Within scalar-relativistic LDA, a free pair of neutral magnesium and argon atoms (lowest-energy state found, classical scattering from the repulsive branch, as a function of c.m. collision energy) (remark: not checked against measurements) is found to have a σ_m at 100 eV of 3.07 Å², a σ_m at 300 eV of 1.55 Å², a σ_m at 1000 eV of 0.702 Å² and a σ_m at 3000 eV of 0.285 Å².
Within B3LYP-D4/C-PCM, the aqueous cleavage of the Si-O bond of SiH2(SiH3)-OH (a cluster model of silicon) by F⁻ (3 further explicit waters, etchant at 1 mol/L, associative path) (remark: this method missed its lab check; rough, as its top isn't a saddle) is found to have a rise in G at 25 °C evaluated between the same two points as the ωB97M-V barrier of 85.7 kJ mol⁻¹.
Within r²SCAN+rVV10, a surface Si atom (bonded to 3 Co, and to N of the adsorbate; 0.2 Å above the adsorbate-free surface's top heavy atom) beside intact adsorbed Ta(NMe2)5 on pristine CoSi2(111) terminated by a complete Si–Co–Si triple layer (areal coverage of 0.91 per square nanometer) (remark: at best metastable, as a reacted form is lower) is found to have a length of the shortest silicon–cobalt bond of 2.30 angstrom, a max. Si-Co bond distance of 2.37 angstrom and a surface–adsorbate Si–N bond length of 1.95 angstrom.
Within HSE06-D3(BJ)//r²SCAN+rVV10, the etch step (*Si)Ge(OH)3 + HF(g) → *SiH + GeF(OH)3(g) (HF breaking the last Ge-Si back bond) on Si(111) with a single hydrogen atom chemisorbed on each first-layer silicon atom (simulation cell of 1.15 nm²) (remark: its k-points omit Γ, so the gap may be too wide) is found to have a calculated band gap of the thin slab before the reaction step, including surface states of 1.85 eV, a vacuum-referenced highest occupied eigenvalue of the slab prior to the step of -5.44 eV, an energy of the lowest unoccupied state of the initial slab, referenced to vacuum of -3.59 eV, a calculated gap between the highest occupied and lowest unoccupied levels of the thin slab at the TS, including surface states of 1.86 eV, a calculated electronic band gap of the thin slab model at the end of the step, including surface states, with any evolved gas removed of 1.85 eV and a highest occupied energy level of the slab relative to vacuum after the reaction step and removal of any gaseous product of -5.27 eV.
Within r²SCAN-D4//ωB97X-D3(BJ), the gas-phase dissociative electron attachment e⁻ + SiMe3(NC4H8) → SiMe3 + NC4H8⁻ (ligand: pyrrolidino) (remark: not checked against measurements) is found to have a thermodynamic threshold (T = 0 K) of 3.22 eV.
The silicon vacancy (V_Si) in hafnon (hafnium silicate) (most stable configuration of each charge state) was studied in DD-r²SCAN (remark: a doubtful state; not checked against measurements), where its relaxation volume in charge state -4 with the Fermi level at the valence band maximum equals 6.4 Å3, its defect relaxation volume in charge state -4 at E_F = E_CBM equals -9.1 Å3, its sensitivity of the defect formation energy to biaxial tensile strain in the (001) plane, charge state -4, electron chemical potential at the VBM equals -1 meV/%, its lowest slope of formation energy vs. tensile strain among defect orientations, uniaxial stress along [100], charge -4, Fermi level at the valence band maximum equals -9 meV/% and its upper limit over orientations of the formation energy vs. tensile strain slope, uniaxial stress along [100], charge -4, Fermi energy at the valence band edge equals 8 meV/%.
gaseous MgI2 (name: magnesium diiodide) was studied in B2GP-PLYP-D3(BJ)//ωB97X-D3(BJ) (remark: not checked against measurements), where its adiabatic IE equals 9.54 eV, its vertical electron affinity equals 0.51 eV, its electron affinity (adiabatic) equals 1.26 eV and its first VDE of the corresponding monoanion equals 1.95 eV.
A Zn atom (bonded to 4 O; 3.23 Å from the defect) at an O vacancy holding one H (charge +1; as H on metal; the missing O was bonded to 1 In and 2 Ga; nearest metals In at 2.0 Å, Ga at 2.7 Å, Ga at 2.9 Å, Zn at 3.2 Å and Zn at 3.3 Å) in a-InGaZnO4 at a low density of 4.75 g/cm³ was studied in r2SCAN (remark: not checked against measurements; a learned potential made the glass; includes a lasting rearrangement of the glass; without the cell's charged background, about 0.2 eV higher per unit of positive charge; with the core hole its sign may differ), where its initial-state contribution to the Zn 1s binding energy shift from the average over Zn atoms in the defect-free film equals 0.21 eV and its ΔE_B(Zn 1s, initial state) with respect to the same site in the defect-free cell equals 0.12 eV.
Within transition-state theory on r²SCAN-D4//ωB97M-V with Lindemann falloff, the gas-phase reaction BH3 → BH + H2 (remark: the same calculation in ωB97M-V missed its lab check on main-group rates; the saddle lies below the separated products; the program warned about an electronic state) is found to have a log10 of the rate coefficient in s⁻¹ at 300 °C with N2 as bath gas at 100 Pa of -22.1.
The reaction PH3(g) → PH2* + H* (dissociative adsorption) at neighbouring atoms of two dimers in one row (bare Ge and bare Ge) on 2×1 reconstruction of the clean Si(001) surface (A = 2.36 nm² per surface cell) was studied in transition-state theory on rev-vdW-DF2//r²SCAN+rVV10 (remark: r2SCAN+rVV10 missed its lab check on barriers; a higher saddle may lie on the way; the adsorbed state is at another site; the path was followed in a higher electronic state), where its log10 of the rate constant in s⁻¹ from the adsorbed state at 400 °C equals 5.2, its log10 of the rate constant in s⁻¹ from the adsorbed state at 600 °C equals 6.9, its log10 of the rate constant in s⁻¹ from the adsorbed state at 800 °C equals 7.9 and its log10 of the rate constant in s⁻¹ from the adsorbed state at 1000 °C equals 8.7.
Within r²SCAN molecular dynamics, the recoil ejection of O from the surface of bare α-Al2O3(1-102) (T = 0 K, cell area A = 1.22 nm², E_recoil = 11.69 eV, outward and ⊥ surface, outermost O bound to 3 substrate Al atoms, single trajectory) is found to have a maximum attractive force on the departing O atom of 5.57 eV/Å, a displacement of O along the outward surface normal at the maximum restoring force of 1.07 angstrom, a θ_exit (from the surface normal, as the O comes clear) of 21 °, a parallel kinetic energy E_∥ of O on clearing the surface of 0.11 eV, a slab kinetic energy at the moment of O escape of 0.80 eV and a greatest atomic displacement in the substrate at the instant the recoiling O escapes of 0.40 angstrom.
Within r²SCAN-D4//ωB97X-D3(BJ), the gas-phase dissociative electron attachment e⁻ + Hacac → CH3CCHC(O)CH3⁻ + OH (parent molecule: acetylacetone (enol)) (remark: not checked against measurements) is found to have a thermodynamic threshold (T = 0 K) of 3.75 eV.
Within transition-state theory on r²SCAN+rVV10, MoCl5 adsorbed on a full inhibitor layer of diethyl disulfide (bound by Et2S2 → 2 C2H5S*; 2.6 per nm²), less one molecule per cell, on clean Mo(110) (1.54 nm² supercell, gas pressure 10 Pa) (remark: not checked against measurements; the inhibitors move aside, over an unknown barrier; with estimated vibrations) is found to have a log10 of the equilibrium fractional coverage by the intact molecule at 400 °C, ignoring reactions of 0.0.
Within r²SCAN+rVV10, the reaction RuCp2 → C10H9Ru* + H* (by C-H scission; RuCp2 = bis(cyclopentadienyl)ruthenium) at a full inhibitor layer of acetic acid (bound by AcOH → C2H3O2* + ½ H2; 7.6 per nm²), less one molecule per cell, on clean Ru(0001) (A = 1.57 nm² per cell) (remark: not checked against measurements) is found to have an apparent barrier (transition state vs. separated reactants) of 2.23 eV, an activation energy E_a referenced to the adsorbed state of 2.74 eV, a shift of the transition-state energy by the inhibitor, inhibited less uninhibited surface, each at its best site of 4.31 eV and an E(adsorbed products) − E(separated reactants) of 2.03 eV.
Within r2SCAN, sulfur substituted for scandium at the coincidence-site-lattice (CSL) interface of Al3Sc(111) and Ru(0001) (energetically most stable site, one solute per 0.87 nm², matched 3:13 in surface cells, 16.1° rotated, Ru at 2.7% and 2.7% strain) (remark: an idealized interface, with no sites tried inside the Ru) is found to have a r_min(S–Ru) measured from the solute of 2.26 angstrom, a r_min(S–Al) measured from the solute of 2.90 angstrom, a net Bader charge of the S solute of -0.75 e and a V_Vor(S solute) of 15.2 Å3.
Within harmonic transition-state theory on rev-vdW-DF2, the reaction Ta(HN(CH3)2)N* → TaN* + HN(CH3)2* on N-terminated ε-TaN(10-11) (remark: this method missed its lab check on barriers) is found to have a log10 of the rate constant of the forward reaction in s⁻¹ at 200 °C of 5.1, a log10 of the rate constant of the forward reaction in s⁻¹ at 300 °C of 6.5, a log10 of the rate constant of the forward reaction in s⁻¹ at 400 °C of 7.5 and a common logarithm of the rate constant of the back reaction in s⁻¹ per site, at 300 °C and unit coverages of 5.2.
A Zn atom (bonded to 4 O at 1.90 to 2.04 Å) in a-InGaZnO (In:Ga:Zn = 2:1:1) (non-defective cell, melt-quench realization 2) was studied in LAK on r²SCAN geometries (remark: such values missed their lab check; a learned potential made the glass), where its ⁶⁷Zn C_Q equals 18.5 MHz.
The hydrogen–phosphorus complex (H_i–P_Si) in α-quartz silica (charge -1, spin 1/2, about C1 symmetry, nucleus: P with 1 H at 1.44 Å and 4 O at 1.67 to 1.77 Å, part of the defect and with the most spin) was studied in PBEsol on HSE06 geometries (remark: this charge is never the stable one; the isotropic part lacks core polarization; in a test radical the isotropic part was over 25% off the all-electron value), where its ³¹P Fermi contact hyperfine constant equals 2414 MHz and its anisotropic part of the ³¹P hyperfine tensor, (A∥ − a_iso)/2 equals 133 MHz.
Within r²SCAN-D4//ωB97X-D3(BJ), the gas-phase ion-pair formation e⁻ + Ti(NCO)(OMe)3 → Ti(OMe)3⁺ + NCO⁻ + e⁻ (remark: not checked against measurements) is found to have a thermodynamic threshold (T = 0 K) of 7.57 eV.
Within ωB97M-V//ωB97X-D3(BJ), the gas-phase dissociative ionization e⁻ + Zr(vinyl)Cl3 → Zr(vinyl)Cl2⁺ + Cl + 2 e⁻ (remark: not checked against measurements) is found to have a thermodynamic threshold (T = 0 K) of 11.93 eV.
An O atom (bonded to 2 In and 1 Zn; 3.24 Å from the defect) at interstitial H (charge +1; as a hydroxyl; nearest metals Zn at 2.4 Å, In at 2.5 Å, Zn at 2.6 Å, In at 2.7 Å and Zn at 2.7 Å) in amorphous indium-zinc oxide (1:1 In:Zn) was studied in r2SCAN (remark: such values missed their lab check; a learned potential made the glass; includes a lasting rearrangement of the glass), where its ¹⁷O quadrupolar coupling constant C_Q equals 4.28 MHz and its EFG asymmetry parameter η equals 0.43.
Within ωB97M-V/SMD//B3LYP-D4, the aqueous cleavage of the Si-O bond of Si(OH)3-OH by water (helped by H3PO4) (3 further explicit waters, etchant at 1 mol/L, associative path) (remark: this method missed its lab check) is found to have a contribution of the gas-phase electronic energy to Δ‡G at T = 25 °C of 27.4 kJ mol⁻¹, a ΔΔG‡_solv (continuum model, 25 °C) of -27.1 kJ mol⁻¹, a ΔZPVE term in ΔG‡ (25 °C) of 18.8 kJ mol⁻¹, a thermal enthalpy component of the free energy barrier at 25 °C of -5.3 kJ mol⁻¹ and an entropy correction (-TΔS) to the Gibbs activation energy at 25 °C of 64.8 kJ mol⁻¹.
thermally driven rhodium ALD on (111)-oriented Rh with (η5-C5H4Et)Rh(1,5-cod) in the first half-cycle and CH3OH in the second (doses: 10 Pa for 2 s then 100 Pa for 10 s, with 5 s purges, cod: 1,5-cyclooctadiene) was studied in a mean-field microkinetic model on optB88-vdW//rev-vdW-DF2 (worse than guessing on published processes) (remark: this model missed its lab check; the model has no sink for the precursor's carbon, so any that stays limits growth; no growth of Rh, with solid C favoured; that may be false, as this functional puts deposition too far uphill), where its net areal density of Rh atoms added per cycle at 100 °C equals 0.00 atoms/nm², its net areal density of Rh atoms added per cycle at 200 °C equals 0.00 atoms/nm², its net areal density of Rh atoms added per cycle at 300 °C equals 0.00 atoms/nm² and its net areal density of Rh atoms added per cycle at 400 °C equals 0.00 atoms/nm².
Within HSE06, a ruthenium-for-zirconium substitution (Ru_Zr) in m-zirconia (total magnetic moment 2 μB for q = 0 and 1 μB for q = -1) (remark: such energies were too low in their lab check) is found to have a vertical emission energy for recombination of a conduction band electron with the defect in charge state 0 of 1.66 eV and a vertical optical ionization energy, electron to the conduction band, initial charge state -1 of 3.36 eV.